DFT results

When neutral hydrogen at an interstitial site in tetragonal Ca$_{2}$Ni$_{4}$AlSi$_{3}$ in P$\bar{4}$m2 (30-atom simulation cell, with respect to the elemental phases) is calculated with DFT-HSE06 (remark: doubtful: it includes the strain energy of another functional's geometry), the E$_{form}$ is -0.20 eV.

When a neutral silicon-on-germanium antisite in tetragonal SnGe$_{2}$Si$_{5}$ in I$\bar{4}$2m (32-atom simulation cell, with respect to the elemental phases) is calculated with DFT-PBEsol, the E$_{form}$ is -0.01 eV.

When a neutral tellurium-site vacancy in monoclinic VPt$_{2}$Se$_{4}$Te$_{2}$ in C2/m (27-atom simulation cell, with respect to the elemental phases) is calculated with PET-OMat-S (machine-learned potential) (remark: doubtful: it includes the strain energy of another functional's geometry), the E$_{form}$ is 1.33 eV.

We ran DFT-r2SCAN on a neutral aluminum-site vacancy in tetragonal La$_{2}$FeAlO$_{6}$ in I4/m (40-atom simulation cell, with respect to the elemental phases) (remark: not the ground state) and found that its E$_{form}$ is 8.36 eV.

When a neutral selenium-on-sulfur antisite (next to 4 Cd) in trigonal Cd$_{3}$Zn$_{3}$S$_{2}$Se$_{4}$ in P3m1 (48-atom simulation cell, with respect to the elemental phases) is calculated with r²SCAN+D4, the E$_{form}$ is 0.31 eV.

We ran MACE-MPA-0+D3(BJ) (machine-learned potential) on a neutral Sn vacancy in PdSnS in P213 (24-atom cell, from the pure elements) and found that its E$_{form}$ is 2.68 eV.

When a neutral copper-on-aluminum antisite in rhombohedral Cu$_{4}$Al$_{3}$ in R$\bar{3}$ (28-atom supercell, Al-rich conditions) is calculated with DFT-PBEsol, the E$_{form}$ is 0.26 eV.

When a neutral Cr vacancy in Rb2CrH5 in P4/mmm (32-atom cell, from the pure elements) is calculated with DFT-HSE06 (remark: not the ground state; doubtful: it includes the strain energy of another functional's geometry), the E$_{form}$ is 1.48 eV.

We ran PET-OMat-S (machine-learned potential) on a neutral tantalum-on-iridium antisite in orthorhombic Ta$_{4}$IrC$_{2}$ in Cmcm (42-atom simulation cell, with respect to the elemental phases) and found that its E$_{form}$ is 2.50 eV.

We ran DFT-HSE06 on a neutral Al vacancy (site 2 of 2) in Sr3LaTaAl3O12 in Amm2 (40-atom cell, from the pure elements) (remark: doubtful: it includes the strain energy of another functional's geometry) and found that its E$_{form}$ is 15.68 eV.

We ran r²SCAN+D4 on a neutral S vacancy in Zn4SSeTe2 in Pmm2 (32-atom cell, from the pure elements) and found that its E$_{form}$ is 4.11 eV.

When a neutral selenium-site vacancy (4-fold site) in tetragonal YSnSe$_{2}$O in P4/nmm (30-atom simulation cell, with respect to the elemental phases) is calculated with rVV10, the E$_{form}$ is 1.08 eV.